DFT results

With ωB97M-V/SMD//B3LYP-D4, we obtain for the aqueous GeH2(OH)-SGeH3 + OH⁻ reaction (Ge–S cleavage, GeS2 cluster model) (plus 3 explicit H2O, etchant conc. 1 M, proceeding associatively) (remark: this method missed its lab check) a ΔG‡(25 °C, largest rise from reactants or any earlier minimum) of 40.3 kJ mol⁻¹, a log10 of the per-bond transition state theory rate in s⁻¹ at 25 °C in 1 M etchant of 5.7 and a per-bond log_10(k_TST/L mol⁻¹ s⁻¹) at 25 °C in the dilute limit of 5.7.
Calculations on the oxidation of the Si-Si bond in the silicon cluster model Si(SiH3)(OH)2-SiH3 by H2O2 in aqueous solution (3 additional explicit waters, etchant concentration 1 mol L⁻¹, via a stepwise oxidation mechanism, not the lowest route located) with DLPNO-CCSD(T)/CBS//B3LYP-D4 plus ωB97M-V/SMD solvation (remark: this method missed its lab check) yield a ΔG‡(25 °C, largest rise from reactants or any earlier minimum) of 99.4 kJ mol⁻¹.
With r2SCAN-D4/SMD//B3LYP-D4, we obtain for the aqueous cleavage of the Hf-O bond of Hf(OH)3-OTi(OH)3 (a cluster model of doped or mixed HfO2) by HCl (via initial addition of the incoming ligand to the metal, 1 M etchant as a preformed complex, 3 added explicit waters) (remark: this method missed its lab check; the metal has fewer neighbors than in many solids, so may react far more easily than its film; the metal may hold too few waters; ωB97M-V's barriers on metals are below measured ones; forms with a further bridge, which can be much lower, were left out) a ΔG‡(25 °C, largest rise from reactants or any earlier minimum) of 74.1 kJ mol⁻¹ and a decadic logarithm of the Eyring–Polanyi rate per bond in s⁻¹ at 25 °C with the pre-formed etchant complex at 1 mol dm⁻³ of -0.2.
Calculations on Si(OH)F2–OSi(OH)3 + H3O⁺(aq) (Si–O acid hydrolysis, SiO2 cluster model) (plus 3 explicit H2O, etchant conc. 1 M, proceeding associatively) with ωB97M-V/SMD//B3LYP-D4 (remark: this method missed its lab check; probably too high, as the hydronium must stay beside the bond) yield a ΔG‡(25 °C, largest rise from reactants or any earlier minimum) of 74.3 kJ mol⁻¹, a log10 of the per-bond transition state theory rate in s⁻¹ at 25 °C in 1 M etchant of -0.2 and a per-bond log_10(k_TST/L mol⁻¹ s⁻¹) at 25 °C in the dilute limit of -0.2.
Calculations on the aqueous cleavage of the Sn-O bond of Sn(OH)3-OIn(OH)2(H2O) (a cluster model of an oxide of In, Ga, Zn or Sn, such as IGZO or ITO) by HF2⁻ (3 additional explicit waters, etchant concentration 1 mol/L, via initial coordination of the entering group to the metal) with PBE0-D3(BJ)/SMD//B3LYP-D4 (remark: this method missed its lab check; the metal has fewer neighbors than in many solids, so may react far more easily than its film; the metal may hold too few waters; ωB97M-V's barriers on metals are below measured ones; forms with a further bridge, which can be much lower, were left out) yield a ΔG‡(25 °C, largest rise from reactants or any earlier minimum) of 52.5 kJ mol⁻¹ and a log10 of the per-bond transition state theory rate in s⁻¹ at 25 °C in 1 M etchant of 3.6.
With ωB97M-V/SMD//B3LYP-D4, we obtain for the aqueous cleavage of the Ge-Ge bond of Ge(GeH3)(OH)2-GeH3 (a cluster model of germanium) by H2F3⁻ (3 further explicit waters, etchant at 1 mol/L, associative path) (remark: this method missed its lab check; ωB97M-V's barriers for Ge and SiGe are far above those from measured etch rates) a ΔG‡(25 °C, largest rise from reactants or any earlier minimum) of 118.8 kJ mol⁻¹, a log10 of the per-bond transition state theory rate in s⁻¹ at 25 °C in 1 M etchant of -8.0 and a per-bond log_10(k_TST/L mol⁻¹ s⁻¹) at 25 °C in the dilute limit of -8.0.
Calculations on Si-O bond breaking by HF(aq) plus H3O⁺(aq) in SiO2 modeled as a Si(OH)3-OSiH3 cluster (with 3 extra water molecules treated explicitly, 1 mol L⁻¹ preassembled etchant, via an associative pathway) with LC-ωPBE-D3(BJ)/SMD//B3LYP-D4 (remark: this method missed its lab check) yield a ΔG‡(25 °C, largest rise from reactants or any earlier minimum) of 67.4 kJ mol⁻¹ and a decadic logarithm of the Eyring–Polanyi rate per bond in s⁻¹ at 25 °C with the pre-formed etchant complex at 1 mol dm⁻³ of 1.0.
Calculations on the aqueous cleavage of the Si-N bond of SiF2-NH in the ring SiF2NH(SiH2NH)2 (a cluster model of silicon nitride) by water (3 further explicit waters, in pure water, associative path) with ωB97M-V/SMD//B3LYP-D4 (remark: this method missed its lab check; ωB97M-V's Si-N barriers are far below those from measured etch rates) yield a ΔG‡(25 °C, largest rise from reactants or any earlier minimum) of 56.7 kJ mol⁻¹ and a base-10 logarithm of the per-bond Eyring rate (s⁻¹) in neat water at 25 °C of 2.9.
With ωB97M-V/SMD//B3LYP-D4, we obtain for hydrolytic cleavage of the Si–O bond in a Si(OH)3-OGe(OH)3 cluster representing the oxide of SiGe in water (associative route in pure H₂O, 3 explicit waters in addition to the reactants) (remark: this method missed its lab check) a ΔG‡(25 °C, largest rise from reactants or any earlier minimum) of 79.6 kJ mol⁻¹ and a base-10 logarithm of the per-bond Eyring rate (s⁻¹) in neat water at 25 °C of -1.2.
Calculations on the reaction Si(OSiH3)(OH)2-OSiH3 + HF + CH3COOH (aq, Si-O cleavage, SiO2 cluster model) (with 3 extra water molecules treated explicitly, 1 mol L⁻¹ preassembled etchant, via an associative pathway) with ωB97M-V/C-PCM//B3LYP-D4 (remark: this method missed its lab check) yield a ΔG‡(25 °C, largest rise from reactants or any earlier minimum) of 64.1 kJ mol⁻¹ and a decadic logarithm of the Eyring–Polanyi rate per bond in s⁻¹ at 25 °C with the pre-formed etchant complex at 1 mol dm⁻³ of 1.6.
Calculations on the aqueous cleavage of the Si-P bond of SiH2(OH)-PH2 (a cluster model of phosphorus-doped silicon) by HF2⁻ (plus 3 explicit H2O, etchant conc. 1 M, proceeding associatively) with r2SCAN-D4/SMD//B3LYP-D4 (remark: this method missed its lab check; rough, as its top isn't a saddle) yield a ΔG‡(25 °C, largest rise from reactants or any earlier minimum) of 43.3 kJ mol⁻¹ and a log10 of the per-bond transition state theory rate in s⁻¹ at 25 °C in 1 M etchant of 5.2.
With LC-ωPBE-D3(BJ)/SMD//B3LYP-D4, we obtain for the aqueous cleavage of the Sc-N bond of Sc(OH)2(H2O)-NHSc(OH)2(H2O) (a cluster model of ScN) by H2O2 (keeping its O-O bond) (3 further explicit waters, etchant at 1 mol/L, a path on which the metal first binds the new group) (remark: this method missed its lab check; the metal has fewer neighbors than in many solids, so may react far more easily than its film; the metal may hold too few waters; ωB97M-V's barriers on metals are below measured ones; forms with a further bridge, which can be much lower, were left out) a ΔG‡(25 °C, largest rise from reactants or any earlier minimum) of 58.1 kJ mol⁻¹ and a log10 of the per-bond transition state theory rate in s⁻¹ at 25 °C in 1 M etchant of 2.6.
Calculations on the acid hydrolysis of the Si–C bond in Si(CH2SiH3)2F-CH2SiH3 (a cluster model of SiC or SiCO) by H3O⁺ in aqueous solution (explicit solvation by 3 extra waters, 1 molar etchant, direct channel, not via an adduct) with ωB97M-V/SMD//B3LYP-D4 (remark: this method missed its lab check; probably too high, as the hydronium must stay beside the bond) yield a ΔG‡(25 °C, largest rise from reactants or any earlier minimum) of 171.0 kJ mol⁻¹, a log10 of the per-bond transition state theory rate in s⁻¹ at 25 °C in 1 M etchant of -17.2 and a per-bond log_10(k_TST/L mol⁻¹ s⁻¹) at 25 °C in the dilute limit of -17.2.
Calculations on the aqueous cleavage of the Si-C bond of Si(OSiH3)2(OH)-CH3 (a cluster model of a low-k organosilicate) by acid hydrolysis with H3O⁺ (3 further explicit waters, etchant at 1 mol/L, an alternative to the lowest path found, direct path with no adduct) with ωB97M-V/SMD//B3LYP-D4 (remark: this method missed its lab check; rough, as a constrained structure stands in for a saddle; probably too high, as the hydronium must stay beside the bond) yield a ΔG‡(25 °C, largest rise from reactants or any earlier minimum) of 194.7 kJ mol⁻¹.
Calculations on the rupture of the Si–N linkage upon HF2⁻ attack on Si(NHSiH3)2(NH2)–NH2 (a molecular model of silicon nitride) in aqueous media (plus 3 explicit H2O, etchant conc. 1 M, proceeding associatively) with r2SCAN-D4/SMD//B3LYP-D4 (remark: this method missed its lab check; ωB97M-V's Si-N barriers are far below those from measured etch rates) yield a ΔG‡(25 °C, largest rise from reactants or any earlier minimum) of 26.8 kJ mol⁻¹ and a log10 of the per-bond transition state theory rate in s⁻¹ at 25 °C in 1 M etchant of 8.1.
Calculations on the aqueous cleavage of the Si-O bond of Si(OSi(OH)3)(OH)2-OSi(OH)3 (a cluster model of SiO2) by HF with H3O⁺ (associative alternative to the most favorable pathway found, 1 M etchant as a preformed complex, 3 added explicit waters) with PBE0-D3(BJ)/SMD//B3LYP-D4 (remark: this method missed its lab check) yield a ΔG‡(25 °C, largest rise from reactants or any earlier minimum) of 55.5 kJ mol⁻¹.
With PBE0-D3(BJ)/SMD//B3LYP-D4, we obtain for the aqueous cleavage of the Si-H bond of Si(OH)-H on an edge of a ten-atom cage cut from silicon and capped with H, as on a (100) face (a cluster model of silicon) by OH⁻ (plus 3 explicit H2O, etchant conc. 1 M, proceeding associatively) (remark: this method missed its lab check) a ΔG‡(25 °C, largest rise from reactants or any earlier minimum) of 71.7 kJ mol⁻¹ and a log10 of the per-bond transition state theory rate in s⁻¹ at 25 °C in 1 M etchant of 0.2.
With r2SCAN-D4/SMD//B3LYP-D4, we obtain for acid attack by H3O⁺ on the phosphosilicate glass (PSG) model cluster SiF3-OPO(OH)2 in water with hydrolysis of the Si–O bond (plus 3 explicit H2O, etchant conc. 1 M, proceeding associatively) (remark: this method missed its lab check; probably too high, as the hydronium must stay beside the bond) an overall free-energy barrier ΔG‡ (25 °C, largest climb from the reactants or any earlier minimum, even an off-pathway one) of 28.1 kJ mol⁻¹ and a log10 of the per-bond transition state theory rate in s⁻¹ at 25 °C in 1 M etchant of 7.9.
With ωB97M-V/C-PCM//B3LYP-D4, we obtain for the reaction in water in which peracetic acid oxidizes the Si–Si bond of SiF3–Si(SiH3)3 (a molecular model of silicon) (extra explicit H2O: 3, etchant: 1 mol/L, reaction type: multistep oxidation) (remark: this method missed its lab check) a ΔG‡(25 °C, largest rise from reactants or any earlier minimum) of 59.7 kJ mol⁻¹ and a log10 of the per-bond transition state theory rate in s⁻¹ at 25 °C in 1 M etchant of 2.3.
With PBE0-D3(BJ)/SMD//B3LYP-D4, we obtain for the aqueous cleavage of the Al-O bond of [Al(OH)3-OSi(OH)3]⁻ (a cluster model of a silicate of Al) by acid hydrolysis with H3O⁺ (3 further explicit waters, etchant at 1 mol/L, hydrolysis) (remark: this method missed its lab check; the metal has fewer neighbors than in many solids, so may react far more easily than its film; the metal may hold too few waters; ωB97M-V's barriers on metals are below measured ones; forms with a further bridge, which can be much lower, were left out) a ΔG‡(25 °C, largest rise from reactants or any earlier minimum) of 47.0 kJ mol⁻¹ and a log10 of the per-bond transition state theory rate in s⁻¹ at 25 °C in 1 M etchant of 4.6.
With ωB97M-V/C-PCM//B3LYP-D4, we obtain for the aqueous cleavage of the Si-O bond of Si(OSiH3)2(SiH3)-OSiH3 (a cluster model of silicon's native oxide) by HF (plus 3 explicit H2O, etchant conc. 1 M, proceeding associatively) (remark: this method missed its lab check) a ΔG‡(25 °C, largest rise from reactants or any earlier minimum) of 71.7 kJ mol⁻¹ and a log10 of the per-bond transition state theory rate in s⁻¹ at 25 °C in 1 M etchant of 0.2.
Calculations on Si-C bond breaking by OH⁻ in the water-solvated SiF3-CH3 cluster model of a low-permittivity organosilicate (1 further explicit water, etchant at 1 mol/L, associative path) with DLPNO-CCSD(T)/CBS//B3LYP-D4 plus ωB97M-V/SMD solvation (remark: this method missed its lab check; with so few waters the separated reactants lie too high, so the etchant seems too reactive) yield a ΔG‡(25 °C, largest rise from reactants or any earlier minimum) of 153.3 kJ mol⁻¹ and a log10 of the per-bond transition state theory rate in s⁻¹ at 25 °C in 1 M etchant of -14.1.
With LC-ωPBE-D3(BJ)/SMD//B3LYP-D4, we obtain for the aqueous cleavage of the Si-O bond of SiF-O at a corner of the cube Si8O12, whose other corners bear H (a cluster model of SiO2) by H3PO4 (plus 3 explicit H2O, etchant conc. 1 M, proceeding associatively) (remark: this method missed its lab check) a ΔG‡(25 °C, largest rise from reactants or any earlier minimum) of 69.2 kJ mol⁻¹ and a log10 of the per-bond transition state theory rate in s⁻¹ at 25 °C in 1 M etchant of 0.7.
With ωB97M-V/C-PCM//B3LYP-D4, we obtain for the aqueous cleavage of the Si-N bond of Si(NH2)2F-NHSiH3 (a cluster model of silicon nitride) by HF (3 further explicit waters, etchant at 1 mol/L, associative path) (remark: this method missed its lab check; probably overstates the barrier, as another protonated group would leave first; another path, with a much lower barrier, may be taken instead; ωB97M-V's Si-N barriers are far below those from measured etch rates) a ΔG‡(25 °C, largest rise from reactants or any earlier minimum) of 56.8 kJ mol⁻¹ and a log10 of the per-bond transition state theory rate in s⁻¹ at 25 °C in 1 M etchant of 2.8.
With DLPNO-CCSD(T)/CBS//B3LYP-D4 plus ωB97M-V/SMD solvation, we obtain for H3O⁺-mediated Si–N hydrolysis in the SiN_x cluster model Si(OH)3-NH2 in aqueous acid (plus 2 explicit H2O, etchant conc. 1 M, proceeding associatively) (remark: this method missed its lab check; ωB97M-V's Si-N barriers are far below those from measured etch rates) a ΔG‡(25 °C, largest rise from reactants or any earlier minimum) of 37.3 kJ mol⁻¹ and a log10 of the per-bond transition state theory rate in s⁻¹ at 25 °C in 1 M etchant of 6.3.
Calculations on the aqueous oxidation of the Ge-Si bond of Ge(SiH3)3-SiH3 (a cluster model of SiGe) by H2O2 (3 further explicit waters, etchant at 1 mol/L, one-step oxidation) with LC-ωPBE-D3(BJ)/SMD//B3LYP-D4 (remark: this method missed its lab check; ωB97M-V's barriers for Ge and SiGe are far above those from measured etch rates) yield a ΔG‡(25 °C, largest rise from reactants or any earlier minimum) of 141.0 kJ mol⁻¹ and a log10 of the per-bond transition state theory rate in s⁻¹ at 25 °C in 1 M etchant of -11.9.
Calculations on the breaking of the Ga-O bond in a cluster model of Ga2O3, Ga(OH)F(H2O)-OGa(OH)2(H2O), on reaction with HCl in the aqueous phase (via initial addition of the incoming ligand to the metal, 1 M etchant as a preformed complex, 3 added explicit waters) with ωB97M-V/SMD//B3LYP-D4 (remark: this method missed its lab check; the metal has fewer neighbors than in many solids, so may react far more easily than its film; the metal may hold too few waters; ωB97M-V's barriers on metals are below measured ones; forms with a further bridge, which can be much lower, were left out) yield a ΔG‡(25 °C, largest rise from reactants or any earlier minimum) of 40.8 kJ mol⁻¹ and a decadic logarithm of the Eyring–Polanyi rate per bond in s⁻¹ at 25 °C with the pre-formed etchant complex at 1 mol dm⁻³ of 5.6.
With ωB97M-V/SMD//B3LYP-D4, we obtain for Si–O bond cleavage in Si(NH2)3-OSiH3 (silicon oxynitride cluster model) by H2O in aqueous solution (extra explicit H2O: 3, medium: pure water, path: associative, not the lowest found) (remark: this method missed its lab check) a ΔG‡(25 °C, largest rise from reactants or any earlier minimum) of 82.8 kJ mol⁻¹.
Calculations on the aqueous cleavage of the Si-O bond of Si(OH)3-OSiH3 (a cluster model of SiO2) by water (helped by H3PO4) (3 further explicit waters, etchant at 1 mol/L, an alternative to the lowest path found, associative path) with ωB97M-V/C-PCM//B3LYP-D4 (remark: this method missed its lab check) yield a ΔG‡(25 °C, largest rise from reactants or any earlier minimum) of 87.1 kJ mol⁻¹.
With r2SCAN-D4/SMD//B3LYP-D4, we obtain for the aqueous cleavage of the Si-N bond of Si(OH)3-N(SiH3)2 (a cluster model of silicon nitride) by HF2⁻ with NH4⁺ (3 further explicit waters, etchant at 1 mol/L, its parts already together, associative path) (remark: this method missed its lab check; ωB97M-V's Si-N barriers are far below those from measured etch rates) a ΔG‡(25 °C, largest rise from reactants or any earlier minimum) of 64.7 kJ mol⁻¹ and a decadic logarithm of the Eyring–Polanyi rate per bond in s⁻¹ at 25 °C with the pre-formed etchant complex at 1 mol dm⁻³ of 1.5.
With PBE0-D3(BJ)/SMD//B3LYP-D4, we obtain for the aqueous cleavage of the Si-O bond of Si(OH)3-OTi(OH)3 (a cluster model of a silicate of Ti) by HF (3 further explicit waters, etchant at 1 mol/L, associative path) (remark: this method missed its lab check; the metal has fewer neighbors than in many solids, so may react far more easily than its film; the metal may hold too few waters; forms with a further bridge, which can be much lower, were left out) a ΔG‡(25 °C, largest rise from reactants or any earlier minimum) of 46.3 kJ mol⁻¹ and a log10 of the per-bond transition state theory rate in s⁻¹ at 25 °C in 1 M etchant of 4.7.
Calculations on the aqueous cleavage of the Ge-Ge bond of GeH2(GeH3)-GeH3 (a cluster model of germanium) by water (helped by F⁻) (explicit solvation by 3 extra waters, 1 molar etchant, direct channel, not via an adduct) with PBE0-D3(BJ)/SMD//B3LYP-D4 (remark: this method missed its lab check; ωB97M-V's barriers for Ge and SiGe are far above those from measured etch rates) yield a ΔG‡(25 °C, largest rise from reactants or any earlier minimum) of 149.2 kJ mol⁻¹ and a log10 of the per-bond transition state theory rate in s⁻¹ at 25 °C in 1 M etchant of -13.3.